Calculated properties

compound; space group; system; functional; remark; result
Ca2InNbO6; P21/c, No. 14; -; DFT (r2SCAN); without LO-TO splitting; top optical phonon 774 cm⁻¹
Ba2Ag(BO3)2; C2/m, No. 12; at 300 K; DFT (r2SCAN); -; "frequency below which heat is carried (50%) 50 cm-1; frequency below which heat is carried (90%) 220 cm-1"
Li2MgSi; P-43m, No. 215; p-type transport; HSE06 + spin-orbit coupling; -; "Seebeck coefficient at 300 K (doping 1e+18 per cm³) 574 μV/K; Seebeck coefficient at 300 K (doping 1e+19 per cm³) 376 μV/K; Seebeck coefficient at 300 K (doping 1e+20 per cm³) 187 μV/K; Seebeck coefficient at 300 K (doping 1e+21 per cm³) 46 μV/K"
CuMg2O3; C2/m, No. 12; at 300 K; DFT (r2SCAN); -; "median speed (heat carriers along the best direction) 3.9 km/s; median lifetime (heat carriers along the best direction) 14 ps"
Zn2SiO5; Imm2; holes; r2SCAN + spin-orbit coupling; The holes are so heavy that they may hop rather than move in bands, which the calculation assumes; "highest power factor over relaxation time (300 K) 9.1 ×10¹⁰ W/(m K² s); highest power factor over relaxation time (600 K) 7.0 ×10¹⁰ W/(m K² s); highest power factor over relaxation time (900 K) 5.2 ×10¹⁰ W/(m K² s)"
V9S8; P1, No. 1; -; DFT (r2SCAN); without LO-TO splitting; top optical phonon 398 cm⁻¹
half-Heusler TiPdSn; -; p-type transport; r2SCAN + spin-orbit coupling; The undoped crystal's own electrons and holes change the coefficient by 10 μV/K or more up to 10¹⁹ per cm³ at 600 K and up to 10²⁰ at 900 K, and the second set's often at heavier doping and lower temperature too. Those values, of which some even have their sign reversed, hang on the gap, and on giving electrons and holes the same relaxation time. HSE06 gives these bands a gap of 0.71 eV; "Seebeck coefficient at 600 K (doping 1e+18 per cm³) 79 μV/K; Seebeck coefficient at 600 K (doping 1e+19 per cm³) 476 μV/K; Seebeck coefficient at 600 K (doping 1e+20 per cm³) 339 μV/K; Seebeck coefficient at 600 K (doping 1e+21 per cm³) 159 μV/K"
NaFeF3; Cmcm, No. 63; -; r2SCAN+U and HSE06; -; "strongest infrared line 330 cm-1; strongest infrared line's intensity 239 km/mol; total infrared intensity 981 km/mol; highest polar longitudinal frequency 520 cm-1"